r²SCAN gives TiPtP (Pnma, orthorhombic) a Drude plasma frequency of 1.05 eV, a √⟨v_F²⟩ of 1.78 ×10⁵ m/s, a bulk resistivity × electron mean free path of 87.7 ×10⁻¹⁶ Ω m², a min. plasma freq. of 0.77 eV, a ħω_p (max) of 1.31 eV and a ρλ product along the best axis of 61.2 ×10⁻¹⁶ Ω m².
r2SCAN+U predicts that Mn6OF11 (C2) has a nearest-neighbour Mn–O distance of 1.84 Å and a nearest-neighbour Mn–F distance of 2.04 Å.
r2SCAN+U gives RbEuMnO3 (Cmcm, orthorhombic) a nearest-neighbour Mn–O distance of 1.94 Å, a nearest-neighbour Eu–O distance of 2.35 Å and a nearest-neighbour Rb–O distance of 3.02 Å.
r²SCAN gives Ti2Ta2Zn (Fmmm, orthorhombic) an average volume per atom of 17.0 A^3/atom.
r²SCAN predicts that CrMnCoGe (F-43m, cubic) has a Drude plasma frequency of 2.01 eV, a √⟨v_F²⟩ of 2.31 ×10⁵ m/s, a bulk resistivity × electron mean free path of 30.2 ×10⁻¹⁶ Ω m² and a current spin polarisation P of 99 %.
r2SCAN+U predicts that Sr2La2CuTi3O12 (P4/mmm, tetragonal) has a nearest-neighbour Ti–O distance of 1.75 Å, a nearest-neighbour Cu–O distance of 1.93 Å, a nearest-neighbour La–O distance of 2.54 Å and a nearest-neighbour Sr–O distance of 2.56 Å.
r²SCAN predicts that YPt6B2 (P6/mmm, hexagonal) has an average volume per atom of 16.4 A^3/atom.
r²SCAN predicts that Ir4PdAl5 (P4/mmm, tetragonal) has a modulus of rigidity (G) of 118 GPa, a Young's modulus of 301 GPa, a ν of 0.28, a mass per unit volume of 12.3 g/cc, a bulk modulus of 228 GPa and an A_U of 0.34.